Computed values

AgPSe2 in No. 19 / r²SCAN+rVV10 / energy above hull: 117 meV/atom / cohesive energy: 3.05 eV/atom / density: 4.83 g/cm³
In3CrTi4 in No. 123 / DFT (r2SCAN) / absorption of a small sphere in water (400 to 700 nm): 12 μm²/μm³ / absorption of a small sphere in water (700 to 1350 nm): 4.5 μm²/μm³
IrSrSi3 in No. 107 / DFT (r2SCAN) / wavelength (dip in reflectance): 460 nm / reflectance (dip in reflectance): 43 %
Sc2CuB4O10 in No. 14 / hybrid DFT (HSE06) / sizes of the largest moments within atomic spheres (Cu): 0.75 μB
C6H5N2Cl in No. 2 / r²SCAN+rVV10 / field gradient Vzz (Cl): 3.61 ×10²¹ V/m² / field gradient's asymmetry (Cl): 0.17 / quadrupole coupling size (Cl): 7.13 MHz / highest NQR line (Cl): 3.58 MHz
C12H9ClMnN8 in P-1 / r²SCAN+rVV10 / gap slope with pressure: -50.1 meV/GPa / computed gap slope with log volume: 0.69 eV / computed least direct gap slope with log volume: 0.68 eV / log moment slope with log volume: -0.01 / hydrostatic bulk modulus: 13.7 GPa
SnMgNa2Br6 in No. 146 / hybrid DFT (HSE06) / computed band gap: 3.88 eV
PdCsPS4 in No. 140 / r²SCAN+rVV10 / electron effective mass: 0.84 m_e
TcPO5 in No. 15 / r²SCAN shifted to the HSE06 gap / refractive index at 589 nm (along b): 3.43 / refractive index at 589 nm (at 6° from c): 4.05 / refractive index at 589 nm (nearly perpendicular to the bc plane): 5.21
ScCd2SbO6 in No. 146 / DFT (r2SCAN) / hole mass (in the ab plane): 2.4 m_e / hole mass (along c): 3.2 m_e
Ca9Sb3N2 in No. 164 / r²SCAN+rVV10 / interband ε2 (3 eV): 7.8 / interband ε2 (5 eV): 8.0
Mg3Ag4Ga2 in C2/m / DFT (r2SCAN) / bulk modulus: 72 GPa
NiCo2 in No. 71 / DFT (r2SCAN) (remark: elastically unstable) / density: 9.19 g/cm³
Ti3Mn3Te2O16 in No. 8 / r²SCAN+U / electron effective mass: 6.10 m_e
Au3CuBa2As4 in No. 115 / DFT (r2SCAN) / reflectance (450 nm): 43 % / reflectance (550 nm): 42 % / reflectance (633 nm): 41 % / reflectance (650 nm): 39 %
Au5Y6 in No. 71 / DFT (r2SCAN) / width of hyperbolic range: 0.00 eV / mean interband ε2 from 800 to 2500 nm: 43